Computed values

compound; symmetry; functional; number of electrons in occupied 5d states per La atom; occupied La 5d band center relative to the Fermi level [eV]; number of electrons in occupied 4f states per La atom; occupied La 4f band center relative to the Fermi level [eV]; number of electrons in occupied 3d states per Sc atom; occupied Sc 3d band center relative to the Fermi level [eV]
LaScPd2Si2; P-3m1; DFT (r2SCAN); 2.0; -2.20; 0.2; -1.59; 1.8; -2.42